Q: What does PBE0@PBE give for the (010) surface of In3Al2GaP3As3 [Cm] (12.3 Å film)?
A: The VBM depth below vacuum is 5.95 eV.

Task: estimate the DFT (PBEsol) result for the γ-NOTa (001) surface (slab thickness = 19.2 Å).
Answer: VBM depth below vacuum 6.10 eV

Q: What does DFT (PBEsol) give for a neutral Ga-on-In antisite (site 2 of 4) in a sheet of In4Ga2Se5S (36-atom cell) (remark: doubtful)?
A: The VBM depth below vacuum is 5.97 eV.

Q: What does revTPSS give for a sheet of BiSbSeTe2 (remark: doubtful)?
A: The VBM depth below vacuum is 5.64 eV.

Task: estimate the DFT (PBE) result for the (100) surface of matlockite (PbFCl) [P4/nmm] (6.1 Å film).
Answer: VBM depth below vacuum 6.35 eV

Task: estimate the DFT-LDA result for the ordered In0.2Ga0.4Al0.4Sb (11-20) surface [R3m] (slab thickness = 4.5 Å).
Answer: VBM depth below vacuum 5.15 eV

Task: estimate the DFT-LDA result for the (110) surface of zinc-blende CuCl [F-43m] (5.6 Å film).
Answer: VBM depth below vacuum 5.59 eV

Task: estimate the revPBE result for the ordered InP0.5As0.5 (11-20) surface [P3m1] (slab thickness = 6.3 Å).
Answer: VBM depth below vacuum 5.15 eV

Task: estimate the DFT (PBEsol) result for the cubic F2Sr (110) surface (slab thickness = 10.0 Å).
Answer: VBM depth below vacuum 6.42 eV
In experiments on F2Sr (Fm-3m), the ionisation energy is 10.96 eV (printed as work function, counted from valence band top).

Q: What does DFT-LDA give for the CIn2O (11-20) surface [P-6m2] (slab thickness = 7.7 Å)?
A: The VBM depth below vacuum is 4.88 eV.

Task: estimate the DFT (PBE) result for the As2Ga3Sb (11-20) surface [P3m1] (slab thickness = 8.4 Å).
Answer: VBM depth below vacuum 4.81 eV

Q: What does rev-vdW-DF2 give for a sheet of GeSb2Se2Te2 [R3m] (1L) (remark: doubtful)?
A: The VBM depth below vacuum is 5.26 eV.

Q: What does rSCAN give for the (010) surface of InGaS3 [Cc] (10.0 Å film)?
A: The VBM depth below vacuum is 5.83 eV.

Task: estimate the DFT (PBEsol) result for the (110) surface of zinc-blende InP [F-43m] (6.3 Å film).
Answer: VBM depth below vacuum 5.38 eV
Experiment gives it an ionisation energy of 5.69 eV (zincblende, (110) face, 300 K, photoemission).

Q: What does SCAN give for the Ag3KSe2 (110) surface [C2/m] (slab thickness = 4.2 Å)?
A: The VBM depth below vacuum is 4.95 eV.

Task: estimate the DFT (PBE) result for the (110) surface of Lu2Si2O7 [C2/m] (15.8 Å film).
Answer: VBM depth below vacuum 6.63 eV